Computed values

dipolar dissociation (DD) channel e⁻ + SiH(NCO) → H⁻ + [Si(NCO)]⁺ + e⁻ (gas phase) by r2SCAN-D4//ωB97X-D3(BJ) (remark: not checked against measurements) -> thermochemical threshold at 0 K 9.38 eV
gas-phase dissociative ionization e⁻ + Mn(MeCp)(CO) → Mn(CO) + MeCp⁺ + 2 e⁻ by PBE0-D3(BJ)//ωB97X-D3(BJ) (remark: not checked against measurements; a ground state's spin is unsure; a ligand is only loosely held, with no true bond) -> thermochemical threshold at 0 K 11.17 eV
gas-phase dissociative electron attachment e⁻ + CpH → C5H5 (SMILES [C]1=CCC=C1) + H⁻, parent molecule: cyclopentadiene by ωB97M-V//ωB97X-D3(BJ) (remark: not checked against measurements) -> thermochemical threshold at 0 K 4.20 eV
fragmentation of an isolated MoBr(CO) molecule into MoBr⁻ and CO upon electron attachment by B2GP-PLYP-D3(BJ)//ωB97X-D3(BJ) (remark: not checked against measurements) -> thermochemical threshold at 0 K 0.25 eV
dissociative attachment of a free electron to SiHF (gas phase, products SiF⁻ and H) by B2GP-PLYP-D3(BJ)//ωB97X-D3(BJ) (remark: not checked against measurements) -> thermochemical threshold at 0 K 2.28 eV
gas-phase dipolar dissociation e⁻ + Rh(PH3) → PH3⁺ + Rh⁻ + e⁻ by r2SCAN-D4//ωB97X-D3(BJ) (remark: not checked against measurements; an atom's spin-orbit lowering may be too small) -> thermochemical threshold at 0 K 10.56 eV
the gas-phase dissociative electron attachment e⁻ + AlH2(NiPr2) → AlH2 + NiPr2⁻ by B2GP-PLYP-D3(BJ)//ωB97X-D3(BJ) (remark: not checked against measurements) -> thermochemical threshold at 0 K 3.26 eV
gas-phase dissociative ionization e⁻ + SH(OEt) → SH⁺ + OEt + 2 e⁻ by PBE0-D3(BJ)//ωB97X-D3(BJ) (remark: not checked against measurements; a structure keeps a stray imaginary mode) -> thermochemical threshold at 0 K 12.75 eV